Cd_Bi in beta-Ti4Bi2O11 (1-in-6 replacement) was studied in r2SCAN, where its lattice parameter a equals 14.76 Å, its unit cell dimension b equals 3.757 Å, its cell length c equals 10.15 Å, its mean dopant-site bond length (CN = 5) equals 2.345 Å and its relative change in mean atomic volume equals 0.112 %. A (010) slab of NbW2TiO8 (film thickness ~10 Å, plane indexed on the ordered lattice) was studied in PBEsol, where its lattice parameter a equals 5.718 Å, its unit cell dimension b equals 6.735 Å, its mean nearest-neighbour (NN) spacing equals 1.955 Å and its geometric thickness (center to center of the outermost atoms) equals 9.978 Å. VCoO4 (space group C2/m) was studied in r2SCAN, where its lattice parameter a equals 11.61 Å, its unit cell dimension b equals 3.658 Å, its cell length c equals 6.260 Å, its crystal density equals 4.566 g/cm³, its mean nearest-neighbour (NN) spacing equals 1.762 Å and its β (conventional cell) equals 107.9 °. HfZr3SeTe7 (space group Pm) was studied in r2SCAN+D3(BJ), where its lattice parameter a equals 6.841 Å, its unit cell dimension b equals 3.960 Å and its cell length c equals 13.40 Å. Sn substituting for Al (next to 9 Al and 3 Zn) in Ag3Zn2Al6 (space group R-3m) (1 in 24) was studied in r2SCAN, where its lattice parameter a equals 2.912 Å, its cell length c equals 73.15 Å, its mean dopant-site bond length (CN = 12) equals 2.906 Å and its relative change in mean atomic volume equals 1.512 %. Rh2O3(II)-type Al2O3 was studied in HSE06, where its lattice parameter a equals 7.005 Å, its unit cell dimension b equals 4.790 Å and its cell length c equals 4.930 Å. Within PBEsol, a (0001) film of Fe2Co3 (about 8 Å thick ({111} on the underlying cubic axes)) is found to have a lattice parameter a of 3.938 Å, a mean nearest-neighbour (NN) spacing of 2.329 Å and a geometric thickness (center to center of the outermost atoms) of 6.928 Å. Within r2SCAN, Bi3As5Te6 (space group Pm) is found to have a lattice parameter a of 7.222 Å, a unit cell dimension b of 4.184 Å, a cell length c of 14.36 Å, a crystal density of 6.887 g/cm³, a mean nearest-neighbour (NN) spacing of 2.779 Å and a β (conventional cell) of 100.9 °.